Crystal	Case	Theory	Effective coordination number of Zr	Mean bond length of Zr [Å]	Effective coordination number of O	Mean bond length of O [Å]
monoclinic P21/c ZrO<sub>2</sub>	in-plane lattice fixed to the polar phase's (001) plane at +3% biaxial strain, most stable orientation of this phase	r2SCAN+rVV10	6.6	2.146	3.4	2.149